- YCoSn₃ in No. 107: r²SCAN CIELAB lightness 79, a* value 0.00, yellowness (b*) 4, CIELAB chroma C* 4
- Mo₃NiPtN in No. 198: r²SCAN CIELAB lightness 84, a* value -1, yellowness (b*) 1, CIELAB chroma C* 1
- Mg₄PtCu in No. 97: r²SCAN CIELAB lightness 91, a* value -2, yellowness (b*) 4, CIELAB chroma C* 5
- Ta₃Mo in No. 65: r²SCAN CIELAB lightness 75, a* value 3, yellowness (b*) 0.00, CIELAB chroma C* 3
- BaRh₄Ge₆ in No. 121: r²SCAN CIELAB lightness 77, a* value -2, yellowness (b*) 1, CIELAB chroma C* 2
- Ti₄CuAu in No. 123: r²SCAN CIELAB lightness 82, a* value -4, yellowness (b*) 3, CIELAB chroma C* 5
- Rh4Ir2Pt3 in C2/m: r²SCAN CIELAB lightness 91, a* value -1, yellowness (b*) 3, CIELAB chroma C* 3
- HoPdBi in No. 216: r²SCAN CIELAB lightness 74, a* value -1, yellowness (b*) 1, CIELAB chroma C* 1
- Sc₃Co₂Si₇ in No. 65: r²SCAN CIELAB lightness 78, a* value 2, yellowness (b*) 2, CIELAB chroma C* 3
- Ti6PtSe2 in P-62m: r²SCAN CIELAB lightness 81, a* value 2, yellowness (b*) 6, CIELAB chroma C* 6
- LaYbSn in No. 139: r²SCAN CIELAB lightness 74, a* value 3, yellowness (b*) 2, CIELAB chroma C* 4
- RhZn₂ in No. 141: r²SCAN CIELAB lightness 74, a* value 5, yellowness (b*) 2, CIELAB chroma C* 5
- TaH in Cccm: r²SCAN CIELAB lightness 77, a* value 1, yellowness (b*) 2, CIELAB chroma C* 2
- In4Ge in C2/m: r²SCAN CIELAB lightness 93, a* value 0.00, yellowness (b*) -1, CIELAB chroma C* 1
- CaCu₂Sb₂ in No. 139: r²SCAN CIELAB lightness 73, a* value -2, yellowness (b*) -6, CIELAB chroma C* 6
- CaInSn in P63/mmc: r²SCAN CIELAB lightness 81, a* value -2, yellowness (b*) 1, CIELAB chroma C* 2
- BaPtAu₃ in No. 194: r²SCAN CIELAB lightness 73, a* value 0.00, yellowness (b*) 2, CIELAB chroma C* 2
- Au3Sn2Ge in Cmc21: r²SCAN CIELAB lightness 87, a* value -1, yellowness (b*) 0.00, CIELAB chroma C* 1
- LaMg₆In₂ in No. 123: r²SCAN CIELAB lightness 87, a* value 2, yellowness (b*) -4, CIELAB chroma C* 4
- La₃Pd₃Zn₈ in No. 71: r²SCAN CIELAB lightness 81, a* value -1, yellowness (b*) 3, CIELAB chroma C* 3
- Sc₄Ge₂C in No. 139: r²SCAN CIELAB lightness 75, a* value -1, yellowness (b*) 6, CIELAB chroma C* 6
- CaPt₂ZnAl in No. 119: r²SCAN CIELAB lightness 81, a* value 2, yellowness (b*) 8, CIELAB chroma C* 8
- Sc₂InTe₄ in No. 63: r2SCAN+rVV10 CIELAB lightness 72, a* value -3, yellowness (b*) -1, CIELAB chroma C* 3
- Ti₄CNS₂ in No. 164: r²SCAN CIELAB lightness 76, a* value -3, yellowness (b*) 14, CIELAB chroma C* 14
- Hf₂PN in No. 194: r²SCAN CIELAB lightness 78, a* value 2, yellowness (b*) 2, CIELAB chroma C* 3
- ScTiRh in No. 129: r²SCAN CIELAB lightness 80, a* value 0.00, yellowness (b*) 11, CIELAB chroma C* 11
- Ag₆Au₂Al in No. 12: r²SCAN CIELAB lightness 89, a* value 1, yellowness (b*) 3, CIELAB chroma C* 3
- La₂MgRh₃P₄ in No. 115: r²SCAN CIELAB lightness 68, a* value 4, yellowness (b*) 0.00, CIELAB chroma C* 4
- YScCTe in No. 186: r²SCAN CIELAB lightness 68, a* value -3, yellowness (b*) 11, CIELAB chroma C* 12
- NiCu₂Al₃ in No. 123: r²SCAN CIELAB lightness 84, a* value 0.00, yellowness (b*) 1, CIELAB chroma C* 1
- niobium diphosphide in No. 12: r²SCAN CIELAB lightness 74, a* value 0.00, yellowness (b*) 1, CIELAB chroma C* 1
- Ag₁₅InGa₄ in No. 123: r²SCAN CIELAB lightness 95, a* value -5, yellowness (b*) 16, CIELAB chroma C* 17